{"compound": "H_O in a-GaZnO (Ga:Zn = 2:1)", "system": "24 potential electron traps sampled, Fermi level at the conduction band bottom", "method": "r2SCAN", "remark": "a learned potential made the glass; not checked against measurements", "proportion of sites with equilibrium charge state +1 [%]": 100}